Calculated properties

Q: What does GAM give for In4N2PSb (space group P3m1) (-3% biaxial strain in the (0001) plane)?
A: The mean in-plane stress (negative in compression) is -2.940 GPa.

Task: estimate the HSE03 result for Sn5S2Se2Te (space group R3m) (+2.4% biaxial strain in the (10-10) plane).
Answer: mean in-plane stress (negative in compression) 1.154 GPa

Q: What does r2SCAN give for Hf4SnPbAs6 (space group I-42m) (+1.6% biaxial strain in the (100) plane, other dimensions held)?
A: The mean in-plane stress (negative in compression) is 3.951 GPa.

Q: What does PBEsol give for Cu2O (cuprous oxide) (space group Pn-3m, no. 224) (under biaxial strain of +3% in the (111) plane, other dimensions fixed)?
A: The mean in-plane stress (negative in compression) is 6.932 GPa.

Task: estimate the rVV10 result for GeAs2Te4 (space group R-3m, no. 166) ((0001) biaxial strain, ε = +2.4%).
Answer: mean in-plane stress (negative in compression) 1.741 GPa

Task: estimate the HISS result for AuTi3N (space group Pm-3m, no. 221) ((001) biaxial strain, ε = +2%).
Answer: mean in-plane stress (negative in compression) 3.669 GPa

Q: What does HSE06+D3(BJ) give for WTaSe3S (space group Pm, no. 6) ((001) biaxial strain, ε = -0.75%)?
A: The mean in-plane stress (negative in compression) is -2.143 GPa.

Task: estimate the GAM result for ordered Rb2S0.5Se0.5 (space group P4/mmm, no. 123) ((001) biaxial strain, ε = +1%).
Answer: mean in-plane stress (negative in compression) 0.294 GPa

Q: What does WC give for AgRh2Y3 (space group P4/mmm, no. 123) ((001) biaxial strain, ε = +1.5%)?
A: The mean in-plane stress (negative in compression) is 1.671 GPa.

Task: estimate the r2SCAN result for monoclinic wolframite-type copper tungstate ((010) biaxial strain, ε = +2%) (remark: not the ground state; doubtful: two programs disagree under PBEsol).
Answer: mean in-plane stress (negative in compression) 3.966 GPa

Task: estimate the optPBE-vdW result for SnSi4Ge2C (space group Cm, no. 8) ((001) biaxial strain, ε = -4.5%).
Answer: mean in-plane stress (negative in compression) -6.750 GPa

Q: What does PBEsol give for MoV6 (space group R-3, no. 148) ((0001) biaxial strain, ε = -3%) (remark: doubtful: two programs disagree under PBEsol)?
A: The mean in-plane stress (negative in compression) is -4.788 GPa.

Task: estimate the r2SCAN result for Cu2BaGeS3Se (space group P1, no. 1) (under biaxial strain of +2% in the (100) plane, other dimensions fixed).
Answer: mean in-plane stress (negative in compression) 2.038 GPa

Task: estimate the PBEsol result for ordered Cd0.25Zn0.75O (space group R3m, no. 160) (under biaxial strain of -2.4% in the (11-20) plane, other dimensions fixed).
Answer: mean in-plane stress (negative in compression) -7.711 GPa

Q: What does HSE06 give for Ag3As11 (space group Cm) (+2% biaxial strain in the (001) plane) (remark: doubtful: a label or description may not fit the structure that was computed)?
A: The mean in-plane stress (negative in compression) is 1.324 GPa.

Task: estimate the r2SCAN result for Bi3Zn4Ba2P (space group C222, no. 21) (under biaxial strain of +3% in the (001) plane, other dimensions fixed).
Answer: mean in-plane stress (negative in compression) 2.939 GPa

Task: estimate the r2SCAN result for eta-Mn3N2 (space group I4/mmm) (-1.5% biaxial strain in the (001) plane) (remark: doubtful: two programs disagree under PBEsol).
Answer: mean in-plane stress (negative in compression) -4.630 GPa

Task: estimate the TPSSh result for zinc blende mercury selenide ((110) biaxial strain, ε = +2%).
Answer: mean in-plane stress (negative in compression) 1.442 GPa

Q: What does r2SCAN-L give for AlNaSe2 (space group C2/c, no. 15) (under biaxial strain of +1.6% in the (001) plane, other dimensions fixed)?
A: The mean in-plane stress (negative in compression) is 0.595 GPa.

Q: What does r2SCAN give for GaInNAs (space group R3m, no. 160) ((0001) biaxial strain, ε = -2%)?
A: The mean in-plane stress (negative in compression) is -3.763 GPa.

Q: What does r2SCAN give for pyrochlore-type scandium disilicate ((111) biaxial strain, ε = -3%)?
A: The mean in-plane stress (negative in compression) is -16.91 GPa.

Task: estimate the rVV10 result for MoTaS3Te (space group P3m1, no. 156) ((0001) biaxial strain, ε = -2%).
Answer: mean in-plane stress (negative in compression) -1.108 GPa

Task: estimate the r2SCAN result for bixbyite indium oxide (space group Ia-3, no. 206) (under biaxial strain of +2.4% in the (001) plane, other dimensions fixed).
Answer: mean in-plane stress (negative in compression) 8.164 GPa

Q: What does PBEsol give for AlFeLa2O6 (space group I4/m, no. 87) ((001) biaxial strain, ε = +1.5%) (remark: not the ground state)?
A: The mean in-plane stress (negative in compression) is 4.243 GPa.

Task: estimate the r2SCAN+rVV10 result for WO3 (tungsten trioxide) (space group P-42_1m, no. 113) ((100) biaxial strain, ε = -2.25%).
Answer: mean in-plane stress (negative in compression) -1.818 GPa

Q: What does PBEsol give for Lu4Ba3O9 (space group R32, no. 155) ((0001) biaxial strain, ε = +2%)?
A: The mean in-plane stress (negative in compression) is 4.966 GPa.

Task: estimate the r2SCAN result for Sn4SSeTe2 (space group R3m) (+3.6% biaxial strain in the (11-20) plane).
Answer: mean in-plane stress (negative in compression) 1.734 GPa

Task: estimate the optB86b-vdW result for Sb2S2Se (space group R-3m, no. 166) ((0001) biaxial strain, ε = -0.75%).
Answer: mean in-plane stress (negative in compression) -0.749 GPa

Task: estimate the r2SCAN result for ordered CuZn0.5Cd0.5VO4 (space group C2/m, no. 12) (under biaxial strain of +4.5% in the (001) plane, other dimensions fixed) (remark: doubtful: two programs disagree under PBEsol).
Answer: mean in-plane stress (negative in compression) 8.298 GPa

Task: estimate the r2SCAN+D3(BJ)-ATM+SOC result for inverse perovskite InTi3N ((001) biaxial strain, ε = -2%).
Answer: mean in-plane stress (negative in compression) -1.540 GPa

Task: estimate the r2SCAN result for Sn6STe5 (space group P-3m1, no. 164) ((10-10) biaxial strain, ε = -4.5%).
Answer: mean in-plane stress (negative in compression) -3.420 GPa

Task: estimate the r2SCAN result for ordered Mo0.75W0.25O3 (space group P1, no. 1) ((001) biaxial strain, ε = +3%) (remark: doubtful: two programs disagree under PBEsol).
Answer: mean in-plane stress (negative in compression) 0.682 GPa